Calculated properties

1. Mn$_{7}$GeN$_{2}$ [P4/mmm, no. 123]: r²SCAN+DMFT at 600 K with no U on the anions and a fixed double counting, paramagnetic, from the conductivity under 0.5 eV DMFT plasma energy from the partial conductivity sum rule with a cutoff of 0.5 eV 3.48 eV
2. Na$_{4}$As$_{3}$ [Cmcm, no. 63]: r²SCAN+rVV10 current spin polarisation (positive for majority spin) 0.00 %, rms Fermi velocity 4.73 10⁵ m/s, minimum plasma energy ħω_p over all directions 0.48 eV, ρ$_{0λ}$ 66.1 10⁻¹⁶ Ω m², ρ × λ (best axis) 25.4 10⁻¹⁶ Ω m², resistivity–mean free path product along the least favorable axis 995.0 10⁻¹⁶ Ω m²
3. C54 TiSi$_{2}$, spin-orbit: if heavy: DFT-r2SCAN r2SCAN logarithmically averaged phonon energy ħω_log, with the spin-orbit coupling correction if any 30.9 meV, λ × mean-squared phonon energy from r2SCAN (SOC correction included, if any) 348 meV²
4. 4H-ZnS [P63mc], gap: G0W0, wavelength: 589, thickness: 500: r²SCAN with independent particles and G0W0's gap, at 589 nm refractive index n at 589 nm (below the direct band gap) 2.32, birefringence at 589 nm (if below the direct band gap) 0.009